First-principles data

With DFT-r2SCAN, we obtain for polar Pca2₁ HfO2 with cation-site fractions of 6.25% Sr and 12.5% Nb (fully relaxed, single Hf26Nb4Sr2O64 SQS) (remark: not checked against measurements) a Hill average of the bulk modulus, KH of 186 GPa and a GH of 97 GPa.
With DFT-HSE06, we obtain for vacancy-compensated, anion-doped Pca2₁ HfO2 with C on 3.12% of anion sites and 3.12% of O sites empty (Hf32C2O60 supercell, zero stress) (remark: not checked against measurements) a Hill average of the bulk modulus, KH of 219 GPa and a GH of 110 GPa.
Calculations on Pca2₁ Hf0.25Zr0.75O2 with 3.12% Ba on cation sites, compensated by vacancies on 1.56% of O sites (fully relaxed, single Zr24Hf7BaO63 SQS) with DFT-HSE06 (remark: not checked against measurements) yield a Hill average of the bulk modulus, KH of 195 GPa and a GH of 102 GPa.
With DFT-HSE06, we obtain for polar Pca2₁ ZrO2 with cation-site fractions of 6.25% Mg and 12.5% Nb (fully relaxed, single Zr26Nb4Mg2O64 SQS) (remark: not checked against measurements) a Hill average of the bulk modulus, KH of 175 GPa and a GH of 97 GPa.
With r2SCAN+rVV10, we obtain for polar orthorhombic (Pca21) Hf0.75Zr0.25O2 with Ca on 6.25% of the cation sites and compensating vacancies on 3.12% of the O sites (stress-free, one quasi-random Hf23Zr7Ca2O62 cell) (remark: not checked against measurements) a Hill average of the bulk modulus, KH of 212 GPa and a GH of 103 GPa.
Calculations on polar Pca2₁ ZrO2 with cation-site Y and anion-site H fractions of 3.12% and 1.56% respectively (fully relaxed, single Zr31YO63H SQS) with r2SCAN+rVV10 (remark: not checked against measurements) yield a Hill average of the bulk modulus, KH of 209 GPa and a GH of 107 GPa.
Calculations on Sc,H-codoped t-Hf0.5Zr0.5O2 (P42/nmc) with 6.25% Sc on the cation sublattice and 3.12% H on the anion sublattice (fully relaxed, single Hf15Zr15Sc2O62H2 SQS) with r2SCAN+rVV10 (remark: not checked against measurements) yield a Hill average of the bulk modulus, KH of 179 GPa and a GH of 66 GPa.
With r2SCAN+rVV10, we obtain for ZrO2:Tm (6.25 cat%) in the monoclinic P21/c phase with compensating V_O on 1.56% of sites (fully relaxed, single Zr30Tm2O63 SQS) (remark: not checked against measurements) a Hill average of the bulk modulus, KH of 171 GPa and a GH of 90 GPa.
Calculations on polar Pca2₁ Hf0.5Zr0.5O2 with cation-site La and anion-site F fractions of 12.5% and 6.25% respectively (fully relaxed, single Hf14Zr14La4O60F4 SQS) with r2SCAN+rVV10 (remark: not checked against measurements) yield a Hill average of the bulk modulus, KH of 198 GPa and a GH of 93 GPa.
Calculations on polar orthorhombic (Pca21) Hf0.5Zr0.5O2 with Sr on 3.12% of the cation sites and W on 3.12% of the cation sites (stress-free, one quasi-random Hf15Zr15SrWO64 cell) with DFT-HSE06 (remark: not checked against measurements) yield a Hill average of the bulk modulus, KH of 182 GPa and a GH of 103 GPa.
Calculations on polar orthorhombic (Pca21) Hf0.75Zr0.25O2 with Gd on 6.25% of the cation sites and compensating vacancies on 1.56% of the O sites (stress-free, one quasi-random Hf23Zr7Gd2O63 cell) with DFT-r2SCAN (remark: not checked against measurements) yield a Hill average of the bulk modulus, KH of 208 GPa and a GH of 105 GPa.
With r2SCAN+rVV10, we obtain for Y,F-codoped t-Hf0.5Zr0.5O2 (P42/nmc) with 3.12% Y on the cation sublattice and 1.56% F on the anion sublattice (fully relaxed, single Zr16Hf15YO63F SQS) (remark: not checked against measurements) a Hill average of the bulk modulus, KH of 194 GPa and a GH of 72 GPa.